{"compound": "(100) PrNi4Ru surface", "space_group": "Cmmm", "method": "r2SCAN", "surface energy per unit area [J/m²]": 2.0}
{"compound": "(112) LiZnAlSb2 surface", "space_group": "P-4m2", "method": "r2SCAN", "surface energy per unit area [J/m²]": 0.5}
{"compound": "(10-10) CdZn3O4 surface", "space_group": "P63mc", "method": "r2SCAN", "surface energy per unit area [J/m²]": 1.0}
{"compound": "(311) elpasolite Cs2NaScBr6 surface", "method": "r²SCAN+rVV10", "surface energy per unit area [J/m²]": 0.4}
{"compound": "(0001) Tl2NbSe2 surface", "space_group": "R3m", "method": "r²SCAN+rVV10", "surface energy per unit area [J/m²]": 0.3}
{"compound": "(131) ZrReN3 surface", "space_group": "Cmcm", "method": "r2SCAN", "surface energy per unit area [J/m²]": 1.4}
{"compound": "(11-21) Ca9La2O12 surface", "space_group": "P-3m1", "method": "r2SCAN", "remark": "may be polar", "surface energy per unit area [J/m²]": 1.2}
{"compound": "CuZn14InS16", "space_group": "I-42m", "system": "(112) surface", "method": "r2SCAN", "surface energy per unit area [J/m²]": 0.8}
{"compound": "(100) Sc5Hf2Ta3Os10 surface", "space_group": "I4/mmm", "method": "PBEsol", "surface energy per unit area [J/m²]": 2.9}
{"compound": "(01-12) Hf3Pt2CuInGe2 surface", "space_group": "P3m1", "method": "r2SCAN", "remark": "may be polar", "surface energy per unit area [J/m²]": 2.0}
{"compound": "(001) Li2Sc3Zr5N9 surface", "space_group": "P2/m", "method": "r2SCAN", "surface energy per unit area [J/m²]": 0.5}
{"compound": "(0001) MgHfZr4N6 surface", "space_group": "R-3m", "method": "r2SCAN", "surface energy per unit area [J/m²]": 2.1}